DFT results

When the cleavage of the Si–N bond in the silicon nitride model cluster Si(OH)$_{3}$-N(SiH$_{3}$)$_{2}$ by aqueous OH⁻ in the presence of N(CH$_{3}$)$_{4}$⁺ (extra explicit H2O: 3, etchant: 1 mol/L, preassociated, mechanism: associative) is calculated with r²SCAN-D4/SMD//B3LYP-D4 (remark: this method missed its lab check), the reactant-complex free energy at 25 °C, referenced to the free reactants is -26.3 kJ mol⁻¹, the Gibbs energy of activation Δ‡G for TS1 measured from the isolated reactants (formation of the Si-O bond, 25 °C) is 32.3 kJ mol⁻¹, the ΔG(INT) vs. separated reactants (adduct, 25 °C) is 6.0 kJ mol⁻¹, the free energy of the second transition state (Si–N bond breaking and hydrogen transfer) with respect to the isolated reactants at 25 °C is 40.7 kJ mol⁻¹ and the Gibbs free energy of the product complex relative to the separated reactants at 25 °C is -50.9 kJ mol⁻¹.
We ran r²SCAN-D4/SMD//B3LYP-D4 on the Si-N bond-breaking reaction in wet etching of silicon nitride by aqueous HF plus H$_{3}$O⁺ (cluster model Si(OH)$_{3}$-N(SiH$_{3}$)$_{2}$) (extra explicit H2O: 3, etchant: 1 mol/L, preassociated, mechanism: associative) (remark: this method missed its lab check) and found that its reactant-complex free energy at 25 °C, referenced to the free reactants is 22.0 kJ mol⁻¹, its G(TS1) − ΣG(isolated reactants) at 25 °C (Si–F bond formation and 2 H transfers) is 56.9 kJ mol⁻¹, its ΔG(INT) vs. separated reactants (adduct, 25 °C) is 7.8 kJ mol⁻¹, its G$_{rel}$(TS2) at 25 °C (Si–N bond rupture, isolated reactants = 0) is 16.2 kJ mol⁻¹ and its Gibbs free energy of the product complex relative to the separated reactants at 25 °C is -29.0 kJ mol⁻¹.
When the aqueous cleavage of the Si-O bond of Si(CH3)2(CH2OC(O)(C(CH3)(=CH2)))-OCH3 by acid hydrolysis with H3O⁺ (3 additional explicit H₂O, etchant at 1 mol L⁻¹, associative reaction path) is calculated with ωB97M-V/C-PCM//B3LYP-D4 (remark: this method missed its lab check), the reactant-complex free energy at 25 °C, referenced to the free reactants is 22.0 kJ mol⁻¹, the Gibbs free energy of the first transition state (Si-O bond formation and H transfer) relative to the separated reactants at 25 °C is 59.2 kJ mol⁻¹, the ΔG(INT) vs. separated reactants (adduct, 25 °C) is 55.8 kJ mol⁻¹, the free energy of the second transition state (Si–O bond breaking and hydrogen transfer) with respect to the isolated reactants at 25 °C is 63.6 kJ mol⁻¹ and the Gibbs free energy of the product complex relative to the separated reactants at 25 °C is 15.5 kJ mol⁻¹.
When F⁻ attack on a Si(OH)$_{2}$F-OSiH$_{3}$ cluster representing SiO$_{2}$ with Si–O bond rupture in aqueous medium (3 additional explicit H₂O, etchant at 1 mol L⁻¹, associative reaction path) is calculated with ωB97M-V/C-PCM//B3LYP-D4 (remark: this method missed its lab check), the reactant-complex free energy at 25 °C, referenced to the free reactants is 2.9 kJ mol⁻¹, the Gibbs energy of activation Δ‡G for TS1 measured from the isolated reactants (formation of the Si-F bond, 25 °C) is 17.1 kJ mol⁻¹, the ΔG(INT) vs. separated reactants (adduct, 25 °C) is -0.9 kJ mol⁻¹, the G$_{rel}$(TS2) at 25 °C (Si–O bond rupture, isolated reactants = 0) is 50.4 kJ mol⁻¹ and the Gibbs free energy of the product complex relative to the separated reactants at 25 °C is 5.4 kJ mol⁻¹.
We ran r²SCAN-D4/SMD//B3LYP-D4 on the aqueous HO$_{2}$⁻ etch step that breaks the Ta-O bond of the Ta$_{2}$O$_{5}$ model cluster TaO(OH)$_{2}$-OTaO(OH)$_{2}$ but not the etchant's O-O bond (3 additional explicit H₂O, etchant at 1 mol L⁻¹, path starting with binding of the new group at the metal center) (remark: this method missed its lab check; includes the metal's uptake of water; the metal may hold too few waters; forms with a further bridge, which can be much lower, were left out) and found that its reactant-complex free energy at 25 °C, referenced to the free reactants is -85.6 kJ mol⁻¹, its relative free energy ΔG of IM1 at 25 °C (bond still intact, new ligand other than water at the metal centre, separated reactants taken as zero) is -113.9 kJ mol⁻¹, its ΔG of the second intermediate vs. separated reactants (bond intact, new ligand other than H2O on the metal, 25 °C) is -108.8 kJ mol⁻¹, its relative Gibbs energy of transition state 3 (Ta-O formation and 2 H transfers, separated reactants = 0, 25 °C) is -117.5 kJ mol⁻¹, its relative Gibbs energy of IM3 (bond unbroken, new non-aqua ligand on the metal center, separated reactants = 0, 25 °C) is -145.8 kJ mol⁻¹ and its Gibbs free energy of the product complex relative to the separated reactants at 25 °C is -89.3 kJ mol⁻¹.
We ran ωB97M-V/SMD//B3LYP-D4 on aqueous-phase scission of the yttrium–oxygen bond in YF$_{2}$(H$_{2}$O)-OY(OH)$_{2}$(H$_{2}$O) (a molecular model for Y$_{2}$O$_{3}$) by HCl (3 additional explicit water molecules, 1 M preassociated etchant, incoming ligand binds to the metal first) (remark: this method missed its lab check; includes the metal's uptake of water; the metal may hold too few waters; forms with a further bridge, which can be much lower, were left out) and found that its reactant-complex free energy at 25 °C, referenced to the free reactants is -141.9 kJ mol⁻¹, its Gibbs energy of activation Δ‡G for TS1 measured from the isolated reactants (formation of the Y-Cl bond, 25 °C) is -125.4 kJ mol⁻¹, its Gibbs free energy change from the separated reactants to the bond-intact intermediate bearing a new non-water ligand on the metal center at 25 °C is -130.4 kJ mol⁻¹ and its Gibbs free energy of the product complex relative to the separated reactants at 25 °C is -95.0 kJ mol⁻¹.
We ran r²SCAN-D4/SMD//B3LYP-D4 on the oxidation of the Si–H bond in the SiGe cluster model SiH(GeH$_{3}$)F–H by H$_{2}$O$_{2}$ in aqueous solution (with 3 extra water molecules treated explicitly, 1 mol L⁻¹ etchant, oxidation via a multistep mechanism) (remark: this method missed its lab check) and found that its reactant-complex free energy at 25 °C, referenced to the free reactants is 22.4 kJ mol⁻¹, its ΔG(INT) vs. separated reactants (adduct, 25 °C) is 29.3 kJ mol⁻¹, its TS2 free energy at 25 °C referenced to infinitely separated reactants (H-O bond making, Si-H and O-O bond breaking) is 60.5 kJ mol⁻¹ and its Gibbs free energy of the product complex relative to the separated reactants at 25 °C is -426.6 kJ mol⁻¹.
When Si–O scission (cluster: Si(OSiH$_{3}$)$_{2}$(CH$_{3}$)-OSiH$_{3}$, model for: low-k OSG, etchant: NH$_{3}$, solvent: water) (3 additional explicit H₂O, etchant at 1 mol L⁻¹, associative reaction path) is calculated with LC-ωPBE-D3(BJ)/SMD//B3LYP-D4 (remark: this method missed its lab check), the reactant-complex free energy at 25 °C, referenced to the free reactants is 35.4 kJ mol⁻¹, the Gibbs energy of activation Δ‡G for TS1 measured from the isolated reactants (formation of the Si-N bond, 25 °C) is 70.9 kJ mol⁻¹, the ΔG(INT) vs. separated reactants (adduct, 25 °C) is 65.3 kJ mol⁻¹, the G$_{rel}$(TS2) at 25 °C (Si–O bond rupture, isolated reactants = 0) is 134.0 kJ mol⁻¹ and the Gibbs free energy of the product complex relative to the separated reactants at 25 °C is 73.6 kJ mol⁻¹.